4H-silicon carbide, Si vacancy defect paired with the O interstitial (Vac(Si)–O(i)), on the quasi-cubic site of Si, net spin 1 μB at charge -1 and 0 μB at charge -2, in a metastable form at charge -1 | HSE06 (remark: the same atoms are lower as another defect; such barriers missed their lab check, and real ones can be far lower) | classical capture barrier from the configuration-coordinate curves (electron capture at charge -1) 0.02 eV | Marcus capture barrier (electron capture at charge -1) 0.02 eV
A-lanthana, substitutional C on the O site (CO), net spin 1 μB at charge -1 and 0 μB at charge -2 | DD-r2SCAN (remark: such barriers missed their lab check, and real ones can be far lower) | classical capture barrier from the configuration-coordinate curves (electron capture at charge -1) 0.38 eV | Marcus capture barrier (electron capture at charge -1) 0.38 eV
monoclinic hafnia in P2_1/c, Ni interstitial (Ni(i)), net spin 0 μB at charge +2 and 1 μB at charge +1 | HSE06 (remark: a lower electronic state was found; such barriers missed their lab check, and real ones can be far lower) | classical capture barrier from the configuration-coordinate curves (electron capture at charge +2) 0.55 eV | Marcus capture barrier (electron capture at charge +2) 0.51 eV
C-type yttria, substitutional Fe on the Y site (FeY), on the Y site with 6 O neighbours at a mean 2.28 Å, net spin 4 μB at charge +1 and 5 μB at charge 0 | DD-r2SCAN (remark: the host also self-traps holes; from an extrapolated curve; such barriers missed their lab check, and real ones can be far lower) | classical capture barrier from the configuration-coordinate curves (hole capture at charge 0) 0.02 eV